Relaxed structures from a DFT study of Mo on Zn's site in MgZn3Se4 (P-43m)

They can include metastable forms and reference structures, such as a clean host or a free molecule. Learned potentials proposed many of the starting structures, and made any amorphous part.

A periodic cell (Mg6MoSe24Zn17, charge +4), relaxed in r2SCAN with forces of up to 0.13 eV/Å left:
48
Lattice="-5.7376 -5.7376 5.7376 -5.7376 5.7376 5.7376 -5.7376 0 -11.4751" pbc="T T T"
Se -7.144 1.551 -7.285
Zn -8.45 -2.686 -5.897
Mg -5.636 -0.045 -5.673
Zn -8.76 3.046 -5.586
Se -7.183 -1.48 -4.258
Se -10.017 1.455 -4.277
Se -12.924 4.229 -4.276
Se -10.084 -4.173 -4.181
Se -12.898 -1.539 -4.184
Zn -8.433 0.156 -3.013
Mo -11.48 -2.842 -2.861
Zn -2.87 -0.042 -2.866
Zn -11.474 2.861 -2.874
Zn -5.724 2.863 -2.812
Se -7.19 -4.236 -1.492
Se -10.051 -1.537 -1.544
Se -4.255 -1.468 -1.461
Se -12.934 1.461 -1.466
Se -10.029 4.226 -1.461
Se -7.207 1.475 -1.444
Mg -0.106 -0.04 -0.064
Mg -5.726 -0.011 -0.015
Zn -8.6 2.857 0.029
Mg -11.526 0.055 0.078
Zn -8.446 -3.03 0.177
Se -10.017 -4.255 1.51
Se -12.931 -1.475 1.497
Se -7.203 -1.439 1.465
Se -9.981 1.449 1.461
Se -4.286 1.502 1.491
Se -7.223 4.27 1.463
Zn -3.013 -0.16 2.66
Zn -5.751 -2.874 2.804
Zn -8.607 -0.011 2.868
Zn -11.379 2.858 2.87
Zn -5.834 2.857 2.866
Zn -14.204 -0.161 3.082
Se -7.196 -4.25 4.227
Se -4.287 -1.478 4.244
Se -10.013 -1.437 4.27
Se -7.232 1.447 4.277
Se -4.301 4.26 4.26
Zn -8.775 -3.031 5.554
Mg -5.692 0.05 5.661
Zn -8.612 2.858 5.706
Mg -11.49 -0.01 5.754
Se -10.004 1.474 7.18
Zn -8.782 0.154 8.752

A periodic cell (Mg6MoSe24Zn17, charge +2, atomic moments summing to 1.7 μB), relaxed in r2SCAN with forces of up to 0.24 eV/Å left:
48
Lattice="-5.7376 -5.7376 5.7376 -5.7376 5.7376 5.7376 -5.7376 0 -11.4751" pbc="T T T"
Se -7.224 1.476 -7.218
Zn -8.536 -2.781 -5.807
Mg -5.68 -0.02 -5.71
Zn -8.681 2.953 -5.668
Se -9.998 -4.253 -4.252
Se -7.191 -1.464 -4.272
Se -10.012 1.464 -4.273
Mo -11.48 -2.857 -2.864
Zn -2.87 -0.015 -2.87
Zn -8.52 0.076 -2.941
Zn -11.476 2.868 -2.868
Zn -5.733 2.862 -2.839
Se -7.189 -4.262 -1.47
Se -9.994 -1.474 -1.481
Se -4.261 -1.469 -1.472
Se -12.943 1.467 -1.462
Se -7.212 1.471 -1.455
Se -10.013 4.246 -1.466
Mg -11.504 0.036 0.046
Mg -5.737 -0.015 -0.013
Mg -0.06 -0.018 -0.025
Zn -8.605 2.862 0.019
Zn -8.536 -2.956 0.081
Se -10.016 -4.262 1.49
Se -12.941 -1.469 1.482
Se -7.213 -1.461 1.465
Se -9.998 1.462 1.471
Se -4.286 1.475 1.469
Se -7.217 4.266 1.471
Zn -5.744 -2.875 2.837
Zn -2.936 -0.075 2.767
Zn -8.607 -0.005 2.868
Zn -11.442 2.867 2.873
Zn -5.771 2.867 2.864
Zn -14.279 -0.071 2.969
Se -7.198 -4.262 4.246
Se -10.003 -1.46 4.272
Se -4.277 -1.47 4.257
Se -7.215 1.462 4.266
Se -4.287 4.274 4.273
Zn -8.677 -2.957 5.654
Mg -5.713 0.035 5.693
Zn -8.61 2.863 5.716
Mg -11.479 -0.015 5.752
Se -7.223 -1.475 7.221
Se -10.003 1.472 7.191
Se -7.201 4.245 7.202
Zn -8.694 0.076 8.677

A periodic cell (Mg6MoSe24Zn17), relaxed in r2SCAN with forces of up to 0.22 eV/Å left:
48
Lattice="-5.7376 -5.7376 5.7376 -5.7376 5.7376 5.7376 -5.7376 0 -11.4751" pbc="T T T"
Se -10.02 -1.459 -7.187
Se -7.255 1.466 -7.164
Zn -8.585 -2.855 -5.745
Mg -5.733 0.009 -5.722
Zn -8.655 2.898 -5.707
Se -9.984 -4.276 -4.278
Se -7.198 -1.462 -4.262
Se -10.02 1.475 -4.244
Mo -11.488 -2.85 -2.855
Zn -5.736 -2.871 -2.861
Zn -8.584 0.013 -2.865
Zn -2.875 -0.006 -2.862
Zn -11.49 2.885 -2.856
Se -7.202 -4.265 -1.463
Se -4.277 -1.464 -1.459
Se -12.946 1.474 -1.467
Se -7.205 1.487 -1.464
Se -10.013 4.276 -1.459
Se -9.982 -1.44 -1.434
Zn -8.58 -2.868 0.02
Mg -11.486 0.022 0.02
Mg -5.745 0.011 0.004
Mg -0.029 0.01 0.009
Zn -8.612 2.872 0.004
Se -9.997 -4.262 1.475
Se -12.943 -1.466 1.475
Se -7.206 -1.453 1.483
Se -1.486 -1.459 1.484
Se -10.004 1.477 1.478
Se -4.288 1.483 1.476
Se -7.214 4.274 1.473
Zn -11.47 -2.87 2.864
Zn -5.755 -2.857 2.891
Zn -14.331 -0.012 2.878
Zn -8.614 0 2.877
Zn -2.9 0.001 2.878
Zn -5.756 2.874 2.878
Se -7.229 -4.258 4.276
Se -10.025 -1.454 4.267
Se -7.227 1.48 4.277
Se -4.298 4.287 4.277
Zn -8.642 -2.858 5.73
Mg -11.481 0.009 5.75
Mg -5.748 0.026 5.742
Zn -8.619 2.876 5.751
Se -7.255 -1.435 7.2
Se -10.031 1.493 7.217
Zn -8.647 0.03 8.619

A periodic cell (Mg6MoSe24Zn17, atomic moments summing to 1.7 μB), relaxed in r2SCAN with forces of up to 0.13 eV/Å left:
48
Lattice="-5.7376 -5.7376 5.7376 -5.7376 5.7376 5.7376 -5.7376 0 -11.4751" pbc="T T T"
Se -7.214 -1.426 -9.994
Se -7.366 1.474 -7.073
Zn -8.49 -2.816 -5.843
Mg -11.484 -0.025 -5.713
Mg -5.735 0.027 -5.726
Zn -8.723 2.912 -5.636
Se -9.834 -4.276 -4.414
Se -7.188 -1.45 -4.27
Se -12.953 -1.508 -4.238
Se -10.056 1.451 -4.223
Mo -11.47 -3.076 -2.882
Zn -8.605 -0.003 -2.856
Zn -2.869 -0.007 -2.868
Zn -11.475 2.901 -2.87
Zn -5.733 2.862 -2.869
Se -7.178 -4.258 -1.458
Se -10.009 -1.511 -1.497
Se -4.264 -1.473 -1.469
Se -12.898 1.455 -1.516
Se -7.211 1.479 -1.47
Se -10.002 4.312 -1.479
Zn -8.592 -2.868 0.004
Mg -11.475 -0.024 -0.021
Mg -5.746 -0.002 -0.012
Zn -8.619 2.875 -0.01
Se -9.993 -4.261 1.475
Se -12.935 -1.473 1.475
Se -7.207 -1.464 1.469
Se -10.007 1.457 1.454
Se -4.297 1.477 1.457
Se -7.214 4.261 1.471
Zn -5.747 -2.874 2.869
Zn -14.288 0.012 2.867
Zn -8.61 -0.004 2.871
Zn -2.921 0.015 2.874
Zn -11.464 2.866 2.856
Zn -5.748 2.864 2.881
Se -7.222 -4.259 4.266
Se -10.015 -1.463 4.271
Se -4.283 -1.468 4.265
Se -7.21 1.458 4.284
Se -4.291 4.283 4.272
Mg -5.744 -5.715 5.724
Zn -8.627 -2.864 5.733
Zn -8.597 2.877 5.747
Mg -11.472 0 5.754
Se -10.005 1.481 7.21
Zn -8.614 -0.001 8.597

A periodic cell (Mg6MoSe24Zn17, charge -2, atomic moments summing to 3.3 μB), relaxed in r2SCAN with forces of up to 0.18 eV/Å left:
48
Lattice="-5.7376 -5.7376 5.7376 -5.7376 5.7376 5.7376 -5.7376 0 -11.4751" pbc="T T T"
Se -7.219 -1.465 -9.986
Se -7.505 1.318 -7.159
Mg -5.618 0.219 -5.891
Zn -8.646 2.921 -5.775
Mg -11.451 -5.685 -5.66
Zn -8.54 -2.831 -5.719
Mg -11.499 -0.025 -5.67
Se -7.079 -1.373 -4.376
Se -9.866 -4.293 -4.303
Se -10.026 1.534 -4.3
Se -12.943 -1.486 -4.193
Se -4.205 1.41 -4.115
Zn -8.446 0.156 -3.008
Zn -5.747 -2.815 -2.9
Zn -11.463 2.868 -2.84
Zn -2.863 -0.043 -2.742
Mo -11.341 -2.953 -2.423
Se -9.696 -1.139 -1.457
Se -12.932 1.481 -1.47
Se -7.121 1.563 -1.467
Se -9.949 4.263 -1.506
Se -4.298 -1.493 -1.391
Zn -9.439 -3.593 -0.773
Mg -11.397 0 -0.069
Mg -5.85 -0.047 0.049
Zn -8.611 2.859 0.002
Se -12.839 -1.524 1.387
Se -4.338 1.465 1.445
Se -7.28 -1.52 1.466
Se -9.996 1.491 1.497
Se -7.219 4.271 1.51
Zn -14.218 -0.059 2.784
Zn -3.027 -0.089 2.833
Zn -8.526 -0.01 2.846
Zn -11.362 -2.833 2.886
Zn -5.844 -2.805 2.88
Zn -5.739 2.865 2.893
Se -12.891 1.444 4.215
Se -4.333 -1.517 4.32
Se -9.977 -1.397 4.317
Se -7.195 1.477 4.313
Se -7.212 -4.265 4.352
Zn -8.612 -2.827 5.796
Mg -11.5 0.029 5.773
Zn -8.618 2.846 5.774
Se -10.044 1.497 7.256
Zn -8.602 0.013 8.596
Se -10.05 -1.41 10.005

A periodic cell (Mg6MoSe24Zn17, charge -4, atomic moments summing to 1.8 μB), relaxed in r2SCAN with forces of up to 0.14 eV/Å left:
48
Lattice="-5.7376 -5.7376 5.7376 -5.7376 5.7376 5.7376 -5.7376 0 -11.4751" pbc="T T T"
Se -7.246 1.519 -7.294
Mg -5.845 0.003 -5.847
Zn -8.636 2.873 -5.8
Mg -11.566 -5.445 -5.574
Mg -11.443 -0.281 -5.561
Zn -9.612 -2.188 -5.007
Se -7.225 -1.437 -4.276
Se -9.998 1.481 -4.287
Se -9.689 -4.589 -4.204
Mo -11.5 -2.841 -3.437
Zn -2.857 -0.066 -3.036
Zn -5.777 -2.874 -2.926
Zn -11.545 2.76 -2.875
Zn -8.613 -0.003 -2.85
Zn -14.447 0.228 -2.596
Se -10.05 -1.483 -1.543
Se -4.24 -1.5 -1.535
Se -7.142 1.491 -1.516
Se -10.011 4.181 -1.424
Se -12.989 1.644 -1.311
Zn -8.647 -2.841 -0.098
Mg -11.519 0.005 -0.111
Mg -5.673 0.019 -0.048
Zn -8.592 2.789 -0.008
Se -10.018 -4.323 1.339
Se -12.856 -1.55 1.428
Se -7.254 -1.403 1.35
Se -4.279 1.538 1.382
Se -7.152 4.187 1.397
Se -10.019 1.43 1.45
Zn -11.338 -2.841 2.827
Zn -5.818 -2.809 2.769
Zn -2.9 0.059 2.79
Zn -8.622 -0.005 2.898
Zn -5.678 2.85 2.919
Zn -14.186 -0.195 3
Se -7.227 -4.345 4.014
Se -4.33 -1.401 4.059
Se -9.911 -1.527 4.236
Se -12.85 1.434 4.326
Se -7.131 1.405 4.292
Se -4.408 4.353 4.394
Mg -11.324 -0.082 5.715
Zn -8.544 2.825 5.712
Zn -7.624 -3.503 6.444
Se -10.047 1.544 7.177
Se -7.203 4.251 7.177
Se -7.59 -1.108 7.283

A periodic cell (Mg6MoSe24Zn17, charge -3, atomic moments summing to 2.6 μB), relaxed in r2SCAN with forces of up to 0.17 eV/Å left:
48
Lattice="-5.7376 -5.7376 5.7376 -5.7376 5.7376 5.7376 -5.7376 0 -11.4751" pbc="T T T"
Se -7.253 1.488 -7.267
Mg -5.809 0.003 -5.827
Zn -8.63 2.879 -5.791
Mg -11.541 -5.579 -5.641
Mg -11.457 -0.145 -5.63
Zn -9.529 -2.15 -4.968
Se -9.713 -4.585 -4.28
Se -7.22 -1.416 -4.258
Se -9.993 1.492 -4.281
Mo -11.5 -2.85 -3.433
Zn -2.866 -0.052 -2.998
Zn -11.532 2.766 -2.861
Zn -8.609 0.024 -2.83
Zn -14.399 0.233 -2.666
Se -10.024 -1.474 -1.505
Se -4.251 -1.493 -1.529
Se -7.15 1.502 -1.494
Se -10.004 4.207 -1.443
Se -12.991 1.639 -1.332
Zn -8.628 -2.861 -0.068
Mg -11.517 0.031 -0.106
Mg -5.692 0.006 -0.046
Zn -8.59 2.824 -0.003
Se -10.018 -4.309 1.376
Se -12.857 -1.54 1.411
Se -7.251 -1.413 1.379
Se -10.018 1.45 1.445
Se -4.272 1.478 1.428
Se -7.158 4.222 1.408
Zn -11.359 -2.817 2.844
Zn -5.821 -2.827 2.788
Zn -2.898 -0.011 2.832
Zn -11.511 2.86 2.817
Zn -14.199 -0.181 2.95
Zn -8.652 -0.017 2.9
Zn -5.688 2.87 2.892
Se -7.221 -4.343 4.076
Se -4.337 -1.444 4.131
Se -9.919 -1.534 4.258
Se -12.882 1.435 4.292
Se -7.156 1.438 4.258
Se -4.343 4.333 4.324
Mg -11.353 -0.068 5.688
Zn -8.572 2.825 5.705
Zn -7.697 -3.568 6.463
Se -7.556 -1.127 7.194
Se -10.062 1.536 7.174
Se -7.212 4.23 7.179

A periodic cell (Mg6MoSe24Zn17, charge -1, atomic moments summing to 3.9 μB), relaxed in r2SCAN with forces of up to 0.15 eV/Å left:
48
Lattice="-5.7376 -5.7376 5.7376 -5.7376 5.7376 5.7376 -5.7376 0 -11.4751" pbc="T T T"
Se -7.233 -1.455 -9.977
Se -10.044 -1.496 -7.146
Se -7.366 1.388 -7.117
Mg -5.738 0.041 -5.769
Mg -11.494 -5.696 -5.685
Zn -8.559 -2.876 -5.731
Mg -11.508 -0.01 -5.691
Zn -8.684 2.858 -5.723
Se -9.851 -4.366 -4.34
Se -7.168 -1.449 -4.27
Se -10.037 1.461 -4.229
Zn -5.745 -2.867 -2.863
Mo -11.482 -2.846 -2.88
Zn -8.553 0.031 -2.866
Zn -2.873 -0.004 -2.86
Zn -11.486 2.871 -2.859
Se -7.191 -4.272 -1.458
Se -4.277 -1.463 -1.458
Se -12.935 1.465 -1.485
Se -7.167 1.516 -1.464
Se -9.998 4.28 -1.476
Se -9.843 -1.366 -1.375
Zn -8.549 -2.84 0.031
Mg -11.46 -0.011 -0.028
Mg -5.754 0.008 0.008
Zn -8.618 2.873 -0.005
Se -12.919 -1.508 1.424
Se -9.977 -4.266 1.46
Se -7.194 -1.43 1.526
Se -10.017 1.487 1.47
Se -4.301 1.469 1.478
Se -7.215 4.272 1.473
Zn -11.459 -2.863 2.832
Zn -14.276 -0.047 2.849
Zn -5.779 -2.846 2.931
Zn -8.621 0.041 2.886
Zn -2.942 -0.031 2.91
Zn -5.748 2.875 2.882
Se -10.048 -1.437 4.234
Se -7.251 -4.262 4.299
Se -7.215 1.492 4.289
Se -4.324 4.293 4.288
Zn -8.681 -2.839 5.726
Mg -11.476 0.01 5.753
Zn -8.617 2.878 5.763
Se -7.394 -1.357 7.126
Se -10.071 1.527 7.227
Zn -8.678 0.04 8.618

A periodic cell (Mg6MoSe24Zn17, charge +1, atomic moments summing to 2.6 μB), relaxed in r2SCAN with forces of up to 0.24 eV/Å left:
48
Lattice="-5.7376 -5.7376 5.7376 -5.7376 5.7376 5.7376 -5.7376 0 -11.4751" pbc="T T T"
Se -7.217 -1.465 -9.99
Se -10.025 -1.486 -7.179
Se -7.356 1.481 -7.189
Zn -8.497 -2.803 -5.794
Mg -5.708 0.041 -5.778
Mg -11.506 -5.697 -5.697
Zn -8.719 2.934 -5.681
Se -9.858 -4.259 -4.283
Se -7.146 -1.436 -4.295
Se -10.032 1.448 -4.257
Mo -11.478 -2.895 -2.872
Zn -8.52 0.048 -2.927
Zn -2.869 -0.009 -2.869
Zn -11.476 2.872 -2.869
Se -7.151 -4.272 -1.47
Se -9.89 -1.482 -1.494
Se -4.258 -1.474 -1.472
Se -12.922 1.45 -1.48
Se -7.197 1.486 -1.474
Se -9.997 4.273 -1.485
Zn -8.513 -2.923 0.046
Mg -11.457 -0.022 -0.019
Mg -5.751 -0.017 -0.024
Zn -8.611 2.863 0.002
Se -12.927 -1.487 1.443
Se -9.992 -4.263 1.46
Se -7.196 -1.463 1.481
Se -9.998 1.447 1.452
Se -4.326 1.465 1.47
Se -7.22 4.262 1.472
Zn -2.969 -0.053 2.818
Zn -11.463 -2.877 2.859
Zn -5.752 -2.876 2.878
Zn -14.245 -0.054 2.919
Zn -8.608 -0.009 2.869
Zn -11.439 2.869 2.851
Zn -5.775 2.87 2.885
Se -7.222 -4.261 4.279
Se -10.02 -1.464 4.257
Se -7.216 1.448 4.284
Se -4.332 4.303 4.294
Zn -8.699 -2.922 5.692
Zn -8.603 2.865 5.732
Mg -11.465 -0.018 5.762
Mg -5.761 -0.021 5.758
Se -7.333 -1.475 7.234
Se -10.021 1.491 7.208
Zn -8.701 0.058 8.664

A periodic cell (Mg6MoSe24Zn17, charge +3, atomic moments summing to 0.9 μB), relaxed in r2SCAN with forces of up to 0.14 eV/Å left:
48
Lattice="-5.7376 -5.7376 5.7376 -5.7376 5.7376 5.7376 -5.7376 0 -11.4751" pbc="T T T"
Se -7.213 1.524 -7.277
Zn -8.501 -2.734 -5.853
Mg -5.666 -0.02 -5.697
Zn -8.715 2.999 -5.625
Se -7.188 -1.471 -4.269
Se -10.018 1.458 -4.28
Se -12.927 4.241 -4.279
Se -10.008 -4.206 -4.187
Se -12.96 -1.515 -4.192
Zn -8.486 0.111 -2.974
Mo -11.479 -2.85 -2.862
Zn -2.871 -0.031 -2.867
Zn -11.473 2.865 -2.871
Zn -5.729 2.862 -2.824
Se -7.182 -4.248 -1.481
Se -9.996 -1.51 -1.54
Se -4.257 -1.474 -1.469
Se -12.935 1.465 -1.458
Se -7.212 1.472 -1.453
Se -10.026 4.241 -1.458
Mg -5.733 -0.014 -0.021
Mg -0.074 -0.016 -0.037
Zn -8.603 2.86 0.022
Zn -8.489 -2.999 0.127
Mg -11.517 0.034 0.062
Se -10.018 -4.261 1.501
Se -12.942 -1.467 1.499
Se -7.209 -1.451 1.461
Se -9.985 1.445 1.459
Se -4.294 1.491 1.479
Se -7.222 4.264 1.47
Zn -2.957 -0.096 2.714
Zn -5.748 -2.875 2.819
Zn -8.606 -0.013 2.868
Zn -11.403 2.856 2.86
Zn -5.807 2.86 2.875
Zn -14.258 -0.097 3.024
Se -7.195 -4.26 4.236
Se -4.276 -1.467 4.239
Se -10.008 -1.45 4.274
Se -7.227 1.446 4.278
Se -4.294 4.27 4.271
Zn -8.726 -2.999 5.604
Mg -5.703 0.029 5.678
Zn -8.61 2.861 5.713
Mg -11.484 -0.014 5.759
Se -10.001 1.473 7.189
Zn -8.729 0.113 8.713

A periodic cell (Mg6MoSe24Zn17, atomic moments summing to 1.7 μB), relaxed in r2SCAN with forces of up to 0.18 eV/Å left:
48
Lattice="-5.7376 -5.7376 5.7376 -5.7376 5.7376 5.7376 -5.7376 0 -11.4751" pbc="T T T"
Se -9.952 -1.538 -7.242
Se -7.207 1.487 -7.246
Se -9.893 4.173 -7.224
Mg -5.738 -0.02 -5.798
Zn -8.656 -3.023 -5.691
Zn -8.695 2.544 -5.642
Se -7.21 -1.506 -4.317
Se -4.247 1.38 -4.288
Se -12.898 4.244 -4.298
Se -10.077 -4.235 -4.219
Se -10.101 1.341 -4.195
Zn -5.759 -2.852 -2.862
Zn -8.65 -0.123 -2.851
Zn -2.817 -0.054 -2.888
Zn -5.716 2.802 -2.947
Zn -11.483 2.858 -2.849
Mo -12.853 -1.595 -1.621
Se -10.121 -1.538 -1.48
Se -4.242 -1.483 -1.484
Se -12.902 1.357 -1.466
Se -7.227 1.437 -1.53
Se -9.958 4.256 -1.529
Zn -8.676 -2.94 -0.06
Mg -5.773 -0.047 -0.051
Mg -17.08 -0.01 0.012
Zn -8.554 2.891 -0.04
Mg -11.256 0.102 0.074
Se -12.902 -1.529 1.288
Se -7.24 -1.523 1.411
Se -4.283 1.382 1.416
Se -9.899 1.548 1.544
Se -7.126 4.236 1.459
Zn -14.367 0.017 2.683
Zn -2.848 -0.012 2.836
Zn -5.674 2.785 2.835
Zn -5.755 -2.872 2.859
Zn -8.556 -0.047 2.866
Se -7.156 -4.335 4.25
Se -9.995 -1.528 4.219
Se -12.955 1.424 4.204
Se -7.141 1.41 4.271
Zn -8.613 -2.969 5.709
Mg -5.731 -0.14 5.731
Mg -11.47 -0.032 5.66
Zn -8.541 2.864 5.683
Se -10.044 1.513 7.11
Se -7.235 -1.566 7.186
Zn -8.622 0.082 8.351

A periodic cell (Mg6MoSe24Zn17, charge -1, atomic moments summing to 3.9 μB), relaxed in r2SCAN with forces of up to 0.17 eV/Å left:
48
Lattice="-5.7376 -5.7376 5.7376 -5.7376 5.7376 5.7376 -5.7376 0 -11.4751" pbc="T T T"
Se -7.418 1.345 -7.123
Mg -5.759 0.03 -5.785
Zn -8.61 -2.899 -5.721
Zn -8.703 2.842 -5.735
Se -9.942 -4.341 -4.313
Se -7.193 -1.462 -4.292
Se -10.068 1.453 -4.241
Zn -5.768 -2.874 -2.886
Zn -8.558 0.037 -2.896
Zn -2.902 -0.021 -2.871
Zn -11.517 2.862 -2.865
Mo -11.496 -2.807 -2.718
Se -7.215 -4.285 -1.477
Se -4.316 -1.467 -1.472
Se -12.976 1.459 -1.492
Se -7.183 1.52 -1.486
Se -10.026 4.27 -1.492
Se -9.799 -1.333 -1.345
Mg -11.505 -0.039 -0.057
Zn -8.558 -2.874 0.037
Mg -5.79 0.001 -0.005
Mg -0.038 0.014 0.04
Zn -8.642 2.864 -0.027
Se -12.957 -1.514 1.421
Se -10.053 1.475 1.441
Se -10.006 -4.281 1.452
Se -7.205 -1.454 1.525
Se -1.529 -1.467 1.487
Se -4.331 1.457 1.466
Se -7.246 4.261 1.457
Zn -11.472 -2.859 2.82
Zn -14.326 -0.04 2.826
Zn -5.801 -2.89 2.924
Zn -2.996 -0.068 2.9
Zn -8.652 0.029 2.853
Zn -5.772 2.872 2.867
Se -10.058 -1.445 4.227
Se -7.28 -4.291 4.296
Se -4.351 -1.524 4.324
Se -7.254 1.489 4.266
Se -4.342 4.278 4.274
Zn -8.698 -2.854 5.721
Mg -11.504 -0.004 5.736
Zn -8.65 2.884 5.744
Mg -5.813 -0.008 5.76
Se -7.384 -1.406 7.136
Se -10.083 1.503 7.206
Zn -8.688 0.009 8.596

A periodic cell (Mg6MoSe24Zn17, charge -1, atomic moments summing to 3.9 μB), relaxed in r2SCAN with forces of up to 0.18 eV/Å left:
48
Lattice="-5.7376 -5.7376 5.7376 -5.7376 5.7376 5.7376 -5.7376 0 -11.4751" pbc="T T T"
Se -7.223 -1.467 -9.985
Zn -8.645 -0.031 -8.563
Se -10.029 -1.499 -7.156
Se -7.299 1.424 -7.173
Mg -5.742 0.029 -5.778
Zn -8.651 2.846 -5.751
Mg -11.497 -5.677 -5.667
Zn -8.526 -2.861 -5.749
Mg -11.493 -0.041 -5.673
Se -9.758 -4.421 -4.375
Se -7.162 -1.447 -4.264
Se -10.011 1.455 -4.248
Mo -11.475 -2.871 -3.13
Zn -2.864 -0.005 -2.863
Zn -5.716 2.83 -2.907
Zn -11.461 2.868 -2.88
Zn -8.583 -0.001 -2.848
Se -7.173 -4.282 -1.458
Se -4.263 -1.472 -1.46
Se -12.905 1.464 -1.494
Se -7.176 1.484 -1.462
Se -9.984 4.267 -1.473
Se -9.913 -1.435 -1.425
Zn -8.567 -2.852 0
Mg -11.445 -0.02 -0.026
Mg -5.745 -0.009 0.01
Zn -8.603 2.862 -0.001
Se -9.97 -4.288 1.446
Se -12.892 -1.535 1.423
Se -7.213 -1.441 1.505
Se -10.007 1.475 1.469
Se -4.295 1.45 1.484
Se -7.206 4.263 1.478
Zn -5.783 -2.837 2.916
Zn -14.232 -0.087 2.866
Zn -8.621 0.024 2.893
Zn -11.471 2.864 2.87
Zn -5.739 2.864 2.887
Se -10.058 -1.459 4.228
Se -7.246 -4.256 4.296
Se -7.2 1.469 4.29
Se -4.331 4.288 4.3
Zn -8.691 -2.856 5.729
Mg -11.464 -0.001 5.76
Zn -8.6 2.863 5.755
Se -7.464 -1.311 7.115
Se -10.075 1.536 7.224
Zn -8.71 0.071 8.654

A periodic cell (Mg12MoSe48Zn35, charge +2, atomic moments summing to 1.7 μB), relaxed in r2SCAN:
96
Lattice="5.7376 11.4751 5.7376 5.7376 5.7376 -11.4751 -5.7376 11.4751 -5.7376" pbc="T T T"
Se 1.471 18.704 -15.732
Zn 2.93 17.145 -14.263
Se 4.264 12.942 -12.945
Se 1.461 15.725 -12.937
Se 4.27 24.417 -12.935
Zn 2.885 14.343 -11.459
Mg 0.046 17.167 -11.423
Zn 2.939 20.008 -11.394
Se 4.278 9.991 -9.978
Se 1.467 12.938 -10.008
Se 7.2 12.971 -10.005
Se -1.477 15.741 -10.004
Se 4.271 15.753 -10.008
Se 1.461 18.683 -9.988
Se 4.269 21.494 -10.007
Se 7.206 24.413 -10.004
Mo 5.74 8.599 -8.599
Zn -0.001 14.348 -8.596
Zn 5.742 14.382 -8.596
Zn 2.881 17.208 -8.596
Zn 0.006 20.087 -8.569
Zn 5.732 20.069 -8.606
Zn 2.858 22.944 -8.6
Zn 5.732 25.788 -8.604
Zn 2.805 11.552 -8.521
Se 4.265 7.224 -7.216
Se 1.451 10.008 -7.208
Se 7.206 9.991 -7.227
Se -1.48 12.939 -7.205
Se 4.275 12.969 -7.201
Se 1.468 15.743 -7.211
Se 7.211 15.761 -7.2
Se 4.263 18.689 -7.205
Se 1.47 21.485 -7.197
Se 7.207 21.491 -7.205
Se 4.265 24.411 -7.206
Zn 8.589 14.339 -5.75
Zn -2.803 14.436 -5.817
Mg 11.424 17.173 -5.785
Zn 8.536 20.009 -5.809
Zn 2.801 8.693 -5.661
Mg -0.008 11.489 -5.725
Mg 5.687 11.52 -5.694
Zn 2.859 14.364 -5.723
Mg 0.016 17.222 -5.743
Mg 5.72 17.215 -5.744
Zn 2.859 20.077 -5.732
Mg 5.725 22.942 -5.734
Zn 2.869 25.806 -5.739
Se 1.465 7.207 -4.275
Se -1.479 10.008 -4.275
Se 1.475 12.942 -4.271
Se 7.21 12.942 -4.273
Se -1.455 15.744 -4.264
Se 4.271 15.748 -4.267
Se 10.013 15.726 -4.274
Se 1.466 18.683 -4.264
Se 7.192 18.691 -4.263
Se 4.257 21.486 -4.267
Se 4.277 10.009 -4.248
Zn 8.54 17.138 -2.951
Zn 2.886 5.759 -2.869
Zn 0.002 8.62 -2.862
Zn 2.873 11.494 -2.85
Zn 0.038 14.346 -2.864
Zn 5.729 14.342 -2.875
Zn 2.863 17.211 -2.874
Zn -2.8 17.295 -2.947
Zn -0.003 20.082 -2.881
Zn 5.696 20.084 -2.868
Zn 2.851 22.948 -2.879
Se 1.461 4.282 -1.492
Se 4.268 7.21 -1.457
Se 1.471 10.012 -1.475
Se -1.456 12.949 -1.47
Se 4.28 12.948 -1.466
Se 1.478 15.744 -1.469
Se 7.212 15.745 -1.467
Se 4.26 18.681 -1.467
Se 1.467 21.482 -1.466
Mg 0.051 5.79 -0.039
Zn 2.877 8.629 -0.005
Mg 0.018 11.473 0.007
Mg 5.736 11.474 0.003
Zn 2.872 14.338 -0.008
Mg 0.013 17.206 -0.005
Mg 5.73 17.214 -0.011
Zn 2.857 20.069 -0.005
Se 4.269 10.01 1.472
Se 7.203 12.949 1.466
Se 1.468 12.954 1.467
Se 4.27 15.747 1.457
Zn 2.859 11.473 2.849
Zn 5.731 14.348 2.838
Zn 2.875 17.204 2.855
Se 4.271 12.949 4.253
